Calculations on the reaction C2H6ClOSi* + H* → C2H7ClOSi at a full inhibitor layer of dichlorodimethylsilane (bound by SiMe2Cl2 + H* → SiC2H6Cl* + HCl; 2.8 per nm²) on amorphous SiO2 with 4.1 OH per 100 Å² of surface (1.45 nm² cell) with r²SCAN+rVV10 (remark: one patch of a glass that a learned potential made; the slab has a lower form) yield a length of the new O-Si bond in the product of 1.66 Å.
Calculations on the reaction H2O(g) → OH* + H* (dissociative adsorption) at the two atoms of one dimer (bare Si and bare Si) on otherwise Cl-terminated Si(001)-(2×1) (2.36 nm² cell) with r²SCAN+rVV10 yield a length of the new O-Si bond in the product of 1.65 Å and a length of the new H-Si bond in the product of 1.49 Å.
With r²SCAN+rVV10, we obtain for the reaction H2O(g) → OH* + H* (dissociative adsorption; OH goes to the Si atom and H to the C atom) at an atom of a step's edge and a top atom bonded to it (bare Si and bare C) on otherwise hydrogen-covered (000-1) face of 4H-SiC with bilayer steps (2.62 nm² cell) a length of the new O-Si bond in the product of 1.67 Å and a length of the new H-C bond in the product of 1.10 Å.